Computed values

With r2SCAN, we obtain for TaNb14Ir in Cmmm an interband ε2 (3 eV) of 18 and an interband ε2 (5 eV) of 19.
Calculations on YRhBi in F-43m with r2SCAN yield an interband ε2 (0.5 eV) of 28, an interband ε2 (0.75 eV) of 6.6, an interband ε2 (1 eV) of 2.3, an interband ε2 (1.25 eV) of 1.3, an interband ε2 (1.5 eV) of 1.2 and an interband ε2 (2 eV) of 9.9.
Calculations on Y2MgInN in No. 123 with r2SCAN yield an interband ε2 (0.5 eV) of 26, an interband ε2 (0.75 eV) of 24, an interband ε2 (1 eV) of 17, an interband ε2 (1.25 eV) of 16, an interband ε2 (1.5 eV) of 14 and an interband ε2 (2 eV) of 14.
With r2SCAN, we obtain for Mg6Ag10Ga in No. 162 an interband ε2 (3 eV) of 4.4 and an interband ε2 (5 eV) of 2.8.
With r2SCAN, we obtain for TaNbIn in No. 107 an interband ε2 (0.5 eV) of 36, an interband ε2 (0.75 eV) of 28, an interband ε2 (1 eV) of 28, an interband ε2 (1.25 eV) of 24, an interband ε2 (1.5 eV) of 22 and an interband ε2 (2 eV) of 19.
Calculations on RbCuPtSe3 in No. 11 with r2SCAN+rVV10 yield an interband ε2 (3 eV) of 6.9 and an interband ε2 (5 eV) of 5.9.
Calculations on Mg2In6Sn in P-1 with r2SCAN yield an interband ε2 (0.5 eV) of 184, an interband ε2 (0.75 eV) of 113, an interband ε2 (1 eV) of 78, an interband ε2 (1.25 eV) of 56, an interband ε2 (1.5 eV) of 43 and an interband ε2 (2 eV) of 20.
With r2SCAN, we obtain for Nd2ReC2 in No. 62 an interband ε2 (0.5 eV) of 31, an interband ε2 (0.75 eV) of 24, an interband ε2 (1 eV) of 20, an interband ε2 (1.25 eV) of 21, an interband ε2 (1.5 eV) of 20 and an interband ε2 (2 eV) of 15.
With r2SCAN, we obtain for Sc4Mg3Ni in No. 123 an interband ε2 (0.5 eV) of 53, an interband ε2 (0.75 eV) of 40, an interband ε2 (1 eV) of 31, an interband ε2 (1.25 eV) of 24, an interband ε2 (1.5 eV) of 17 and an interband ε2 (2 eV) of 12.
With r2SCAN, we obtain for SrPt3Al2 in P6/mmm an interband ε2 (3 eV) of 4.6 and an interband ε2 (5 eV) of 4.8.
With r2SCAN, we obtain for Ti3Nb2Si4 in P21/c an interband ε2 (3 eV) of 14 and an interband ε2 (5 eV) of 9.9.
Calculations on Sr2AgAu3Bi4 in No. 115 with r2SCAN+rVV10 yield an interband ε2 (0.5 eV) of 19, an interband ε2 (0.75 eV) of 11, an interband ε2 (1 eV) of 19, an interband ε2 (1.25 eV) of 20, an interband ε2 (1.5 eV) of 19 and an interband ε2 (2 eV) of 20.